Calculated properties

Calculations on IrNi8Ta2 (C2/m, #12) (+0.75% (001) biaxial strain) with HSE06 yield a DOS within ~0.4 eV of EF of 0.580 states/eV per atom.

Calculations on Ir3Cd7 (Im-3m) (-0.5% biaxial strain in the (111) plane) with OFR2 yield a DOS within ~0.4 eV of EF of 0.493 states/eV per atom.

Calculations on C6CrGe3Ta2 (P3m1, #156) (fixed Ta2TiGe3C6 cell) with PBEsol yield a DOS within ~0.4 eV of EF of 0.332 states/eV per atom, a spin polarization around the Fermi energy of 14.16 %, an isotropic shear modulus μ (Hill approximation) of 87.39 GPa, an E_VRH of 221.9 GPa, a C11 of 331.4 GPa and a C12 of 96.65 GPa.

Calculations on Al3PtTaTi (P-3m1, #164) (P-3m1 ordering, 25% unlike pairs) with r2SCAN yield a DOS within ~0.4 eV of EF of 0.626 states/eV per atom and an energy per atom referenced to the P63mc atomic arrangement of -11.37 meV/atom.

Calculations on Cu16Rh4Ta3Ti (P-43m, #215) (under an applied pressure of 8 GPa) with r2SCAN yield a DOS within ~0.4 eV of EF of 0.434 states/eV per atom.

With PBEsol, we obtain for CaMgMn4O10 (Amm2, #38) (remark: not the ground state) a DOS within ~0.4 eV of EF of 0.287 states/eV per atom, a spin polarization around the Fermi energy of 54.41 % and a highest spin moment of any atom of 2.178 Bohr magnetons.

Calculations on HfP4Zr3 (P3m1, #156) with MS0 yield a DOS within ~0.4 eV of EF of 0.291 states/eV per atom.

Calculations on Al4Co5RuTiW (Pmmm, #47) with PBEsol yield a DOS within ~0.4 eV of EF of 0.585 states/eV per atom, a spin polarization around the Fermi energy of 13.95 % and a highest spin moment of any atom of 0.637 Bohr magnetons.

With PBEsol, we obtain for Co5NiTi6 (Immm, #71) a DOS within ~0.4 eV of EF of 1.174 states/eV per atom, a spin polarization around the Fermi energy of 7.82 % and a highest spin moment of any atom of 0.682 Bohr magnetons.

With rev-vdW-DF2, we obtain for Pt2Se10Sn3 (P-3m1, #164) (-2% (0001) biaxial strain) a DOS within ~0.4 eV of EF of 0.160 states/eV per atom, an energy difference ΔE with respect to the unstrained lattice of 8.099 meV/atom and a mean in-plane stress σ∥ (positive = tensile) of -2.748 GPa.

With r2SCAN, we obtain for HfNb3O8 (Pmmm, #47) (+2% strain along the [100] axis, no transverse cell relaxation) a DOS within ~0.4 eV of EF of 0.473 states/eV per atom, an energy difference ΔE with respect to the unstrained lattice of 5.366 meV/atom and a uniaxial tensile stress (negative in compression) of 7.257 GPa.

With r2SCAN, we obtain for As2CuLaNaNi (P-6m2, #187) (+0.8% (0001) biaxial strain) a DOS within ~0.4 eV of EF of 0.524 states/eV per atom, an energy difference ΔE with respect to the unstrained lattice of 1.606 meV/atom and a mean in-plane stress σ∥ (positive = tensile) of 1.554 GPa.

With HSE06, we obtain for Cu3Fe6Ni2Pd (P4/mmm, #123) (-2.25% (001) biaxial strain) a DOS within ~0.4 eV of EF of 0.401 states/eV per atom, a spin polarization around the Fermi energy of -46.04 % and a highest spin moment of any atom of 3.223 Bohr magnetons.

With PBEsol, we obtain for C5GeSi4Sn2 (Pmm2, #25) a DOS within ~0.4 eV of EF of 0.091 states/eV per atom, an isotropic shear modulus μ (Hill approximation) of 89.55 GPa, an E_VRH of 223.0 GPa, a Poisson's ratio (Hill) of 0.245, a hardness (Vickers, empirical estimate) of 13.52 GPa and a polycrystalline longitudinal sound velocity of 7.292 km s⁻¹.

Calculations on Nb2S5Se3V2 (Pm, #6) with rev-vdW-DF2 yield a DOS within ~0.4 eV of EF of 0.596 states/eV per atom, a spin polarization around the Fermi energy of 11.04 % and a highest spin moment of any atom of 0.807 Bohr magnetons.

Calculations on CoGeMo (Pnma, #62) with r2SCAN yield a DOS within ~0.4 eV of EF of 0.836 states/eV per atom.